Calculated properties

## InGaZnO4 (amorphous), O atom (bonded to 1 In, 2 Ga and 1 Zn; 2.98 Å from the defect) at interstitial H (charge -1; as H on metal; nearest metals Ga at 1.8 Å, In at 2.0 Å, Ga at 2.9 Å, In at 2.9 Å and In at 3.0 Å)
r²SCAN results
remark: such values missed their lab check; a learned potential made the glass; usually not the lowest form at this charge
quadrupole coupling C_Q of ¹⁷O: 3.39 MHz
field-gradient asymmetry η: 0.66

## amorphous In-Ga-Zn oxide (In:Ga:Zn = 1:3:6), O atom (bonded to 3 Zn; 3.23 Å from the defect) at interstitial H (charge -1; as H on metal; nearest metals Ga at 1.6 Å, Zn at 1.9 Å, Zn at 2.6 Å, Ga at 2.7 Å and Ga at 3.1 Å)
LAK on r2SCAN geometries results
remark: such values missed their lab check; a learned potential made the glass; usually not the lowest form at this charge
quadrupole coupling C_Q of ¹⁷O: 4.33 MHz

## amorphous multicomponent oxide with In, Ga and Zn cations in a mole ratio of 4:2:3, O atom (bonded to 1 In, 2 Ga and 1 Zn at 1.88 to 2.18 Å), defect-free, quenched sample 3
r2SCAN with semicore states results
remark: such values missed their lab check; a learned potential made the glass
quadrupole coupling C_Q of ¹⁷O: 2.93 MHz

## amorphous InGaO_x (In/Ga = 1/1), O atom (bonded to 3 Ga; 3.03 Å from the defect) at an O vacancy (charge +2; the missing O was bonded to 1 In and 2 Ga; nearest metals Ga at 1.7 Å, Ga at 1.8 Å, In at 2.1 Å, Ga at 3.0 Å and Ga at 3.2 Å)
HSE06 on r2SCAN geometries results
remark: such values missed their lab check; a learned potential made the glass
quadrupole coupling C_Q of ¹⁷O: 5.84 MHz

## amorphous multicomponent oxide with In, Ga and Zn cations in a mole ratio of 2:2:1, O atom (bonded to 2 Ga and 1 Zn; 3.62 Å from the defect) at interstitial H (charge -1; as H on metal; nearest metals In at 1.7 Å, Ga at 2.5 Å, Ga at 2.6 Å, Ga at 3.3 Å and Ga at 3.3 Å)
LAK on r2SCAN geometries results
remark: such values missed their lab check; a learned potential made the glass; the structure isn't a minimum in HSE06; usually not the lowest form at this charge
quadrupole coupling C_Q of ¹⁷O: 5.25 MHz

## amorphous multicomponent oxide with In, Ga and Zn cations in a mole ratio of 1:1:4, O atom (bonded to 1 Ga and 3 Zn; 2.92 Å from the defect) at an O vacancy (charge 0; the missing O was bonded to 2 Ga and 1 Zn; nearest metals Ga at 1.4 Å, Ga at 1.6 Å, Zn at 1.7 Å, Ga at 3.1 Å and Ga at 3.5 Å)
LAK on r2SCAN geometries results
remark: such values missed their lab check; a learned potential made the glass
quadrupole coupling C_Q of ¹⁷O: -2.42 MHz

## In2O3 (amorphous), O atom (bonded to 4 In at 2.11 to 2.22 Å), defect-free, quenched sample 4
r²SCAN results
remark: such values missed their lab check; a learned potential made the glass
quadrupole coupling C_Q of ¹⁷O: -2.02 MHz
field-gradient asymmetry η: 0.73

## amorphous multicomponent oxide with In, Ga and Zn cations in a mole ratio of 1:3:2, O atom (bonded to 2 Ga and 2 Zn at 1.89 to 2.19 Å), defect-free, quenched sample 5
r2SCAN with semicore states results
remark: such values missed their lab check; a learned potential made the glass; the sign means little, as η is near 1
quadrupole coupling C_Q of ¹⁷O: -1.62 MHz

## amorphous InZnO_x (In/Zn = 1/1), O atom (bonded to 3 In and 1 Zn; to 3 In without the defect; 2.57 Å from the defect) at interstitial H (charge -1; as H on metal; nearest metals In at 1.8 Å, In at 2.0 Å, In at 2.9 Å, In at 2.9 Å and In at 3.0 Å)
HSE06 on r2SCAN geometries results
remark: such values missed their lab check; a learned potential made the glass; usually not the lowest form at this charge
quadrupole coupling C_Q of ¹⁷O: 2.32 MHz

## amorphous multicomponent oxide with In, Ga and Zn cations in a mole ratio of 3:1:2, O atom (bonded to 2 In and 1 Zn; 2.79 Å from the defect) at an O vacancy holding one H (charge +1; as H on metal; the missing O was bonded to 1 In and 3 Zn; nearest metals Zn at 2.0 Å, In at 2.1 Å, Zn at 2.4 Å, Zn at 2.5 Å and Zn at 3.4 Å)
LAK on r2SCAN geometries results
remark: such values missed their lab check; a learned potential made the glass
quadrupole coupling C_Q of ¹⁷O: 4.24 MHz

## amorphous multicomponent oxide with In, Ga and Zn cations in a mole ratio of 1:2:1, O atom (bonded to 1 In, 1 Ga and 1 Zn; 2.83 Å from the defect) at an O vacancy holding two H (charge 0; as two H on metals; the missing O was bonded to 1 In, 2 Ga and 1 Zn; nearest metals Ga at 1.8 Å, Ga at 2.1 Å, In at 2.1 Å, Zn at 2.6 Å and Zn at 3.6 Å)
LAK on r2SCAN geometries results
remark: such values missed their lab check; a learned potential made the glass
quadrupole coupling C_Q of ¹⁷O: 4.54 MHz

## amorphous In-Ga-Zn oxide (In:Ga:Zn = 5:1:3), O atom (bonded to 3 In and 1 Zn; 3.84 Å from the defect) at interstitial H (charge -1; as a hydroxyl; nearest metals In at 2.4 Å, In at 2.6 Å, In at 2.6 Å, Ga at 2.7 Å and In at 3.0 Å)
r²SCAN results
remark: such values missed their lab check; a learned potential made the glass; the structure isn't a minimum in HSE06; it may ionize in a larger cell; metals trap two of the electrons, and in HSE06 such forms are almost never as stable as charge +1
quadrupole coupling C_Q of ¹⁷O: -1.85 MHz
field-gradient asymmetry η: 0.59

## amorphous In-Ga-Zn oxide (In:Ga:Zn = 2:1:1), O atom (bonded to 2 In and 2 Zn; 3.00 Å from the defect) at interstitial H (charge -1; as a hydroxyl; nearest metals Zn at 2.1 Å, Zn at 2.3 Å, Ga at 2.3 Å, In at 2.7 Å and In at 3.0 Å)
r²SCAN results
remark: such values missed their lab check; a learned potential made the glass; it may ionize in a larger cell; metals trap two of the electrons, and in HSE06 such forms are almost never as stable as charge +1
quadrupole coupling C_Q of ¹⁷O: -2.54 MHz
field-gradient asymmetry η: 0.66

## amorphous multicomponent oxide with In, Ga and Zn cations in a mole ratio of 5:1:6, O atom (bonded to 2 In and 1 Zn; 3.80 Å from the defect) at an O vacancy (charge +2; the missing O was bonded to 2 In and 2 Zn; nearest metals Zn at 2.3 Å, In at 2.4 Å, Zn at 2.5 Å, In at 2.6 Å and Zn at 3.0 Å)
LAK on r2SCAN geometries results
remark: such values missed their lab check; a learned potential made the glass
quadrupole coupling C_Q of ¹⁷O: -2.53 MHz

## amorphous InGaO_x (In/Ga = 3/1), O atom (bonded to 4 In; 3.27 Å from the defect) at an O vacancy (charge 0; the missing O was bonded to 3 In; nearest metals In at 1.7 Å, In at 2.0 Å, In at 2.1 Å, In at 3.7 Å and In at 3.7 Å)
LAK on r2SCAN geometries results
remark: such values missed their lab check; a learned potential made the glass; the structure isn't a minimum in HSE06; it may ionize in a larger cell
quadrupole coupling C_Q of ¹⁷O: 0.56 MHz

## amorphous multicomponent oxide with In, Ga and Zn cations in a mole ratio of 4:1:1, O atom (bonded to 2 In and 1 Ga; 3.63 Å from the defect) at an O vacancy holding two H (charge 0; as two H on metals; the missing O was bonded to 4 In; nearest metals In at 2.2 Å, In at 2.2 Å, In at 2.2 Å, In at 2.3 Å and In at 3.7 Å)
r²SCAN results
remark: such values missed their lab check; a learned potential made the glass; includes a lasting rearrangement of the glass
quadrupole coupling C_Q of ¹⁷O: 5.20 MHz
field-gradient asymmetry η: 0.22